Q: What does RPBE on rescaled r2SCAN geometries give for a freestanding [21̄1̄0]-oriented nanowire, 0.58 nm in diameter, of Pt₂Al₃ (P3̄m1, trigonal) (7 atoms per unit cell, composition Al₄Pt₃) (remark: not checked against measurements)?
A: The energy per atom relative to the bulk crystal at 0 K (excess atoms referenced to Pt metal) is 1.015 eV/atom and the 0 K surface excess energy per nominal area with a metallic Pt reservoir for off-stoichiometric atoms is 1.44 J/m^2.

Task: estimate the PBEsol on rescaled r2SCAN geometries result for a free-standing (110) nanofilm (thickness 0.78 nm) of tantalum nitride (TaN) (Fm3̄m, cubic) (5-layer slab) (remark: not checked against measurements).
Answer: formation energy per atom relative to the parent bulk crystal at 0 K 0.395 eV/atom and excess energy normalized by the nominal surface area at 0 K 2.34 J/m^2